ScSbTe in P4/nmm was studied in HSE, where its theoretical band gap equals 0.0 eV.
TiNi₆As in P4/mmm was studied in SG4, where its volume per atom equals 11 Å³/atom.
Cd₄SSe₂Te in P-4m2 was studied in PBEsol+D3(BJ) (remark: doubtful: it includes the strain energy of another functional's geometry), where its formation enthalpy equals -0.4 eV/atom.
Within HSE, Cu₂AuAl in P4/mmm (on the lattice of Pd2AuAl) is found to have a theoretical band gap of 0.0 eV.
HgF₂ in Pnma was studied in HLE17, where its theoretical band gap equals 2.3 eV.
ordered Ta₀.₈₇₅Nb₀.₁₂₅ in C2/m was studied in PET-OMat-S (machine-learned potential), where its volume per atom equals 18 Å³/atom.
Within MACE-MPA-0 (machine-learned potential), Ru₆SiSb in P4/mmm is found to have a lowest optical phonon frequency at Γ (imaginary shown as negative) of -94.20 cm-1.
Within PET-MAD-S 1.6 (machine-learned potential), Ca₂MgAg₄Ga₃ in P-4m2 is found to have a formation enthalpy of -0.3 eV/atom.